DFT results

thortveitite-type cadmium pyroarsenate (110) surface; DFT (r2SCAN); VBM depth below vacuum: 7.51 eV